With rev-vdW-DF2, we obtain for a neutral Sn vacancy defect (VSn) (4-fold site) in Sn₃AgRh₄Sr₂ (#115) (30-atom cell) a N(E) within ~0.4 eV of E_F of 0.517 states/eV per atom.
Calculations on the Al₆P₅Sb(100) surface (#5) (5.9 Å film) with r²SCAN+D3(BJ) yield an ionization potential (IP) of 5.41 eV.
Calculations on a freestanding sheet of InGeTe₃ (#148) (2 layers) with TM yield an ionization potential (IP) of 5.31 eV.
Calculations on Sc₆SeS₅ (#12) with DFT (PBEsol) yield a softest optical mode frequency at q = 0 (negative if unstable) of 99.22 cm^-1.
Calculations on the neutral Ge self-interstitial (Geᵢ) in ordered Cd₂Ge₀.₅Si₀.₅O₄ (#10) (28-atom cell, from the pure elements) with r²SCAN+D3(BJ) (remark: doubtful: it includes the strain energy of another functional's geometry) yield a ΔE_f of 5.34 eV.
With mBEEF, we obtain for the YBaNO(100) surface (#29) (7.1 Å film) an ionization potential (IP) of 2.78 eV.
With DFT (PBEsol), we obtain for P substituting for O (PO) (site 4 of 4) in ordered CuIn₀.₅Ga₀.₅O₂ (#44) (1 in 16) a substitution energy E_sub of 4.82 eV.
With MN15-L, we obtain for Sc substituting for Zr (ScZr) in GaRhZr (#189) (16.7% Sc) (remark: doubtful: the cell's symmetry or starting geometry may have kept it from a lower structure) a N(E) within ~0.4 eV of E_F of 0.606 states/eV per atom.
With PET-OMat-S (machine-learned potential), we obtain for CaMgAu4In2 (R-3m) a volume per atom of 20.8 A^3/atom.
With DFT (PBEsol), we obtain for bcc Na a N(E) within ~0.2 eV of E_F of 0.457 states/eV per atom and an average v_F of 10.70 10⁵ m/s.
Calculations on the Cr₂Sc₂CSi₂(100) surface (#12) (8.5 Å film) with vdW-DF-cx yield a work function Φ of 3.41 eV.
Calculations on a neutral Sn vacancy defect (VSn) in SnAlMg₄ (#123) (24-atom cell) with r2SCAN meta-GGA yield a N(E) within ~0.4 eV of E_F of 0.351 states/eV per atom.